Simulation summary

According to GGA-PBEsol, CaLi4N2 [No. 141] (under biaxial strain of -2.4% in the (001) plane) has a lattice constant a of 3.649 angstrom, a c-axis length of 25.61 angstrom, a density ρ of 1.867 g/cc, a mean nearest-neighbour distance of 1.986 angstrom, a minimum distance from Li to its nearest neighbors of 1.826 angstrom and a d_max from Li to its first coordination shell of 2.153 angstrom.
According to PET-OMat-S (machine-learned potential), Al2Nb [No. 139] has a formation energy per atom of -0.14 eV/atom.
According to GGA-PBEsol, InSc2C MAX phase (remark: doubtful) has a cell volume per atom of 18.0 Å³ per atom.
According to GGA-PBEsol, a 2D slab of ordered Hf0.5Zr0.5Se2 has a VBM depth below vacuum of 5.49 eV.